Computed values

initially bare tetragonal SrTiO3(001), SrO-ended, after replacing 9.9 O per nm² by S, 1.21 nm² cell by r2SCAN+rVV10 (remark: from a provisional projection; the slab may be too thin; this coverage is unstable against its neighbours, or a lower structure was missed) -> ⟨ICOHP⟩ of intact Ti–O back bonds, before modification, surface Ti sites taking up 1 added S -4.57 eV, bond-averaged ICOHP for intact back bonds from surface Ti with 1 added S to neighboring O, after modification -4.59 eV